Si2CGe (I-42d, No. 122), (110) facet, film thickness 3.5 Å by r2SCAN => mean nearest-neighbor separation 1.920 angstrom, z_max − z_min of the slab's atomic positions 3.005 angstrom, minimum distance between any two atoms 1.768 angstrom
TiRuO4 (Cmmm, No. 65), (010) facet, film thickness 10.0 Å by revPBE => work function φ 5.55 eV
Hf3CN2 (Immm, No. 71) by SevenNet-l3i5 (machine-learned potential) => Hill-averaged shear modulus G_H 134.2 GPa, Young's modulus E in the Hill approximation 339.6 GPa, Voigt-Reuss-Hill Poisson ratio ν_VRH 0.265, polycrystalline longitudinal sound velocity 5.614 km s⁻¹, S-wave velocity of the polycrystalline material 3.176 km s⁻¹, Debye characteristic temperature from elastic data 459.8 K
MgO, (10-10) film, about 14 Å thick, with Cd for the outermost Mg by HSE06@PBE => valence band maximum below the vacuum level 6.64 eV